formula  space group  case  theory  remark  result  experiment
monoclinic CoPtSi₂  P2₁  (001) surface, 14.1 Å thick  DFT-PBEsol  -  mean distance to the nearest neighbour 2.341 Å; distance between the film's outermost nuclei 13.19 Å; shortest distance between two atoms 2.247 Å  -
rhombohedral BaPb₃  R3̄m  (0001) surface, 14.3 Å thick  DFT-r2SCAN  doubtful: it includes the strain energy of another functional's geometry  surface energy 0.4 J/m²  -
orthorhombic CoNiSi₄  Pmmn  -  DFT-PBE  -  volume 13 Å³ per atom  -
anatase-type SnO₂  I4₁/amd  -  HSE06@PBE  -  calculated widest gap near the Fermi level 2.921 eV; calculated gap between filled and empty levels 2.921 eV  SnO2 (P42/mnm): band gap = 3.6 eV (n-type)
rhombohedral VWCN  R3m  (112̄0) surface, 4.5 Å thick  DFT-PBEsol  -  work function 4.7 eV  -
orthorhombic ordered Mg₀.₅Cd₀.₅Se  Pmn2₁  (110) surface, 7.6 Å thick  DFT-PBE  -  electron affinity 4.4 eV  -
tetragonal In₃P₂Sb  I4̄m2  (100) surface, 10.8 Å thick  DFT-PBE  doubtful: it includes the strain energy of another functional's geometry  surface energy 0.5 J/m²  -
monoclinic AlInGa₄N₆  Cm  -  DFT (LDA)  doubtful: it includes the strain energy of another functional's geometry  energy of mixing from InGa2N3 and AlGa2N3 in the Cmc21 structure 15.47 meV/atom  -
orthorhombic Ta₃Al₅  Pmmm  (010) biaxial strain, ε∥ = +1.2%  DFT-PBE  -  lattice constant a 3.909 Å; lattice constant b 4.038 Å; lattice constant c 8.397 Å  -
chalcopyrite MgSnP₂  -  (110) surface, 8.4 Å thick  HSE06@PBE  -  electron affinity 4.1 eV  -
tetragonal HfZrGe₂O₈  I4̄  Nb_Ge (site 1 of 2), 1/4 substitution  DFT-PBE  -  lattice constant a 4.962 Å; lattice constant c 10.59 Å; mean distance from the doped site to its 4 nearest neighbours 1.949 Å; change in volume per atom 2.021 %  -
wurtzite LiF  P6₃mc  S_F, 1/18 substitution  DFT-PBEsol  -  net spin moment of the cell 1 μB; largest spin moment on one atom 0.506 μB  -
trigonal Ga₃AlP₂As₂  P3m1  -  DFT (LDA)  -  calculated widest gap near the Fermi level 0.727 eV; calculated gap between filled and empty levels 0.727 eV  -
orthorhombic ordered Sn₀.₅Ge₀.₅O₂  P2₁2₁2  (010) surface, 10.2 Å thick  PBE+D3(BJ)  doubtful: it includes the strain energy of another functional's geometry  surface energy 1.6 J/m²  -
orthorhombic In₂GaP₃  Imm2  -  PET-OMat-S (machine-learned potential)  -  energy of formation -0.3 eV per atom  -
tetragonal TiZrCN  P4/mmm  -  DFT-PBEsol  -  density of states within about 0.2 eV of the Fermi level 0.322 states/eV per atom; mean Fermi velocity 6.199 10⁵ m/s  -
trigonal Ti₃Pt₃Ge₂Si  P3m1  -  DFT-PBE  without LO-TO splitting  top optical phonon 310 cm⁻¹  -
trigonal SiAl₂  P3̄m1  (101̄0) surface, 22.2 Å thick  MACE-MPA-0 (machine-learned potential)  -  surface energy 0.7 J/m²  -
WSiC2  P3m1  -  DFT (LDA)  -  density of states within about 0.2 eV of the Fermi level 0.261 states/eV per atom; mean Fermi velocity 4.671 10⁵ m/s  -
orthorhombic NbWIr₂O₈  Cmmm  neutral V_O (next to 2 Ir and 1 Nb), supercell size: 24 atoms, reference: pure elements  DFT-PBEsol  -  defect formation energy 3.7 eV  -
hexagonal ThCd₂  P6/mmm  (112̄0) surface, 15.1 Å thick  DFT-r2SCAN  -  work function 4.0 eV  -
HfO₂  -  (100)-oriented film, around 10 angstroms thick, outermost oxygen swapped out for sulfur  DFT-PBE  -  mean distance to the nearest neighbour 2.101 Å; height between the outermost atoms 10.31 Å; distance from a replaced site to the nearest atom of the rest of the film 2.413 Å  -
monoclinic SnSiS₂Te₂  Pm  -  PBE+D3(BJ)  -  volume 24 Å³ per atom  -
monoclinic Ta₂NbGe₃Si₃  C2  (001) surface, 13.4 Å thick  DFT-PBE  -  density of states within about 0.2 eV of the Fermi level 0.653 states/eV per atom  -